Computed values

Compound  Case  Method  Remark  Result
unsupported (1̄01) nanosheet comprising 8 cationic layers of m-HfO₂ (P21/c)  with 1 × (O replaced by 2 F) on each face per 35 Å² cell  one-shot HSE06 on r²SCAN+rVV10 orbitals and geometries  not checked against measurements; the k-mesh can miss a band edge  E_vac − E_VBM averaged over both surfaces 9.47 eV; mean of the top- and bottom-surface EAs 3.54 eV; calculated E_g (counting any surface states) 5.9 eV
unsupported (1̄11) nanosheet comprising 6 cationic layers of m-Hf₀.₅Zr₀.₅O₂ (P21/c)  Hf and Zr in alternate planes, 2×1 cell, bare  one-shot HSE06 on r²SCAN+rVV10 orbitals and geometries  not checked against measurements; the k-mesh can miss a band edge  E_vac − E_VBM averaged over both surfaces 7.58 eV; mean of the top- and bottom-surface EAs 2.44 eV; calculated E_g (counting any surface states) 5.1 eV
free-standing (112) slab of tetragonal (P42/nmc) ZrO₂ with 8 cation layers  indexed on a 3.6 × 3.6 × 5.2 Å cell, at -3% biaxial strain, bare  r²SCAN+rVV10  the same calculation in HSE06 missed its lab check; it may have no barrier to the lower form; only metastable; the k-mesh can miss a band edge  ionisation energy from the bulk band edge (mean of both faces) 7.20 eV